Simulation summary

C10H18 (P21/c), at 0.5 GPa
functional: r²SCAN+D3(BJ)
effective mass of electrons: 1.59 mₑ